{"compound": "orthorhombic Sc₅Ta intermetallic", "space_group": "Amm2", "method": "r2SCAN", "remark": "metallic, and in good metals electrons carry most of the heat", "bulk over shear modulus": 1.93, "longitudinal sound speed [km/s]": 4.95, "transverse sound speed [km/s]": 2.74, "mean sound speed [km/s]": 3.05, "Debye temperature [K]": 319, "minimum lattice thermal conductivity [W/(m K)]": 0.72}
{"compound": "hexagonal cesium zinc fluoride (CsZn₃F₉)", "space_group": "P6/mmm", "method": "r2SCAN", "permittivity at 633 nm (ε1)": -0.74, "permittivity at 633 nm (ε2)": 1.6}
{"compound": "orthorhombic copper zinc germanide (Cu₅ZnGe)", "space_group": "Cmmm", "method": "r2SCAN", "permittivity at 633 nm (ε1)": -15, "permittivity at 633 nm (ε2)": 11}
{"compound": "orthorhombic In₃Cu₂NiZrSc₂", "space_group": "Amm2", "method": "r2SCAN", "interband ε2 (3 eV)": 13, "interband ε2 (5 eV)": 8.2}
{"compound": "La2RuZn4", "space_group": "P4/nmm", "method": "r2SCAN", "volume [Å³/atom]": 20}
{"compound": "Zr2TiInO", "space_group": "P4/mmm", "method": "r2SCAN", "mean Bader charge (Zr) [e]": 1.03, "mean Bader charge (Ti) [e]": 0.85, "mean Bader charge (In) [e]": -1.36, "mean Bader charge (O) [e]": -1.55}
{"compound": "hexagonal hafnium nickel aluminum germanide (Hf₃NiAl₃Ge₂)", "space_group": "P6̄2m", "method": "r2SCAN", "resistivity times mean free path along worst axis [×10⁻¹⁶ Ω m²]": 51.9}
{"compound": "Ba3Zn3Al", "space_group": "C2/m", "method": "r2SCAN", "plasma frequency [eV]": 2.17, "rms Fermi velocity [×10⁵ m/s]": 2.79, "resistivity times mean free path [×10⁻¹⁶ Ω m²]": 32.7, "lowest plasma frequency [eV]": 1.41, "highest plasma frequency [eV]": 2.62, "resistivity times mean free path along best axis [×10⁻¹⁶ Ω m²]": 22.2}
{"compound": "Fe4Rh2GaSi", "space_group": "P-4m2", "method": "r2SCAN", "mean Bader basin volume (Fe) [Å³]": 10.8, "mean Bader basin volume (Rh) [Å³]": 16.2, "mean Bader basin volume (Ga) [Å³]": 11.7, "mean Bader basin volume (Si) [Å³]": 11.7}
{"compound": "GdCo4B", "space_group": "P6/mmm", "method": "r2SCAN", "interband ε2 (0.5 eV)": 84, "interband ε2 (0.75 eV)": 53, "interband ε2 (1 eV)": 42, "interband ε2 (1.25 eV)": 32, "interband ε2 (1.5 eV)": 28, "interband ε2 (2 eV)": 23}
{"compound": "BaAuGa3", "space_group": "I4mm", "method": "r2SCAN", "absorption of a small sphere in water (400 to 700 nm) [μm²/μm³]": 18, "absorption of a small sphere in water (700 to 1350 nm) [μm²/μm³]": 4.6}
{"compound": "triclinic Fe₂Rh₇Pt₂ intermetallic", "space_group": "P1̄", "method": "r2SCAN", "states at the Fermi level per eV per atom of its element (Fe 3d)": 0.56, "states at the Fermi level per eV per atom of its element (Rh 4d)": 1.23, "states at the Fermi level per eV per atom of its element (Pt 5d)": 0.63}
{"compound": "Ti2I3Cl", "space_group": "Pmn21", "method": "r2SCAN+U+rVV10", "electron mass (along a) [m_e]": 4.5, "electron mass (along b) [m_e]": 5.9, "electron mass (along c) [m_e]": 15}
{"compound": "orthorhombic ZnCaSrSbP", "space_group": "Cmc2₁", "method": "r2SCAN+rVV10 shifted to the HSE06 gap", "refractive index at long wavelengths": 2.99, "electronic permittivity": 8.92, "refractive index at 589 nm": 3.68, "birefringence at long wavelengths": 0.217, "birefringence at 589 nm": 0.394, "onset of direct absorption at 1 per μm [eV]": 1.92}
{"compound": "rhombohedral Ca₂Mg₃In intermetallic", "space_group": "R3̄m", "method": "r2SCAN", "states at the Fermi level [per eV per atom]": 0.59}
{"compound": "cubic Sr₁₂Au₆In intermetallic", "space_group": "Im3̄", "method": "r2SCAN", "electrons outside the atoms per formula unit": 0.86}
{"compound": "ε-tantalum(III) nitride", "space_group": "P6̄2m", "method": "r2SCAN", "states at the Fermi level [per eV per atom]": 0.082}
{"compound": "orthorhombic barium thulium silver selenide (BaTmAgSe₃)", "space_group": "Cmcm", "method": "r2SCAN+rVV10 shifted to the HSE06 gap", "refractive index at 589 nm (along a)": 2.80, "refractive index at 589 nm (along b)": 2.71, "refractive index at 589 nm (along c)": 2.77}
{"compound": "monoclinic silver cadmium fluoride (Ag₃CdF₇)", "space_group": "Cm", "method": "r2SCAN", "magnetisation [T]": 0.15, "spin polarisation at Fermi level [%]": -100}
{"compound": "BaU2O7", "space_group": "I41/amd", "method": "r2SCAN shifted to the HSE06 gap + spin-orbit coupling", "onset of direct absorption at 1 per μm [eV]": 3.80, "calculated onset above band gap [eV]": 0.18, "onset of direct absorption at 10 per μm [eV]": 4.22, "direct absorption at 589 nm [per μm]": 0.00, "efficiency of an ideal solar cell 0.5 μm thick by direct absorption [%]": 0.4}
{"compound": "orthorhombic strontium palladium germanide (Sr₂Pd₂Ge)", "space_group": "Fdd2", "method": "r2SCAN", "volume [Å³/atom]": 24}
{"compound": "LuPt2Si2", "space_group": "I4/mmm", "method": "r2SCAN", "width of hyperbolic range [eV]": 0.00, "mean interband ε2 from 800 to 2500 nm": 29}
{"compound": "Fe2Ni9Au", "space_group": "P4/mmm", "method": "r2SCAN", "formation energy [eV/atom]": -0.1}
{"compound": "NaAgInCl6", "space_group": "P312", "method": "r2SCAN+rVV10", "states at the Fermi level per eV per atom of its element (Ag 4d)": 2.13, "states at the Fermi level per eV per atom of its element (In 5s)": 0.00, "states at the Fermi level per eV per atom of its element (In 5p)": 0.024, "states at the Fermi level per eV per atom of its element (Cl 3p)": 0.62}
{"compound": "Ga4Sn", "space_group": "C2/m", "system": "119Sn Mössbauer spectrum", "method": "r2SCAN", "isomer shift against CaSnO3 or SnO2 (Sn) [mm/s]": 3.05, "quadrupole splitting (Sn) [mm/s]": -0.44, "field gradient Vzz (Sn) [×10²¹ V/m²]": 5.33, "field gradient's asymmetry (Sn)": 0.14}
{"compound": "Eu2CdAs2", "space_group": "Cmc21", "method": "r2SCAN+rVV10", "states at the Fermi level per eV per atom of its element (Eu 5d)": 0.039, "states at the Fermi level per eV per atom of its element (Eu 4f)": 0.18, "states at the Fermi level per eV per atom of its element (Cd 4d)": 0.001, "states at the Fermi level per eV per atom of its element (As 4s)": 0.001, "states at the Fermi level per eV per atom of its element (As 4p)": 0.018}
{"compound": "triclinic C₁₆H₁₂N₄O₂S", "space_group": "P1̄", "method": "HSE06", "calculated band gap [eV]": 1.2}
{"compound": "Ca2PdGa3", "space_group": "P63/mmc", "method": "r2SCAN", "permittivity at 633 nm (ε1)": -10, "permittivity at 633 nm (ε2)": 17}
{"compound": "monoclinic manganese titanium oxide (MnTi₂O₅)", "space_group": "C2/c", "method": "r2SCAN+U", "distance to the next valence band of its spin [eV]": 0.33}
{"compound": "Ca2MnFeO5", "space_group": "Pnma", "method": "HSE06", "calculated least direct gap [eV]": 2.94}
{"compound": "Zr6VSb2", "space_group": "P-62m", "system": "121Sb Mössbauer spectrum", "method": "r2SCAN", "isomer shift against InSb (Sb) [mm/s]": 2.12, "quadrupole coupling (Sb) [mm/s]": -0.76, "field gradient Vzz (Sb) [×10²¹ V/m²]": 1.74, "field gradient's asymmetry (Sb)": 0.29}
{"compound": "orthorhombic Au₂K₈OSe", "space_group": "Cmmm", "method": "r2SCAN", "permittivity at 633 nm (ε1)": 3.6, "permittivity at 633 nm (ε2)": 0.99}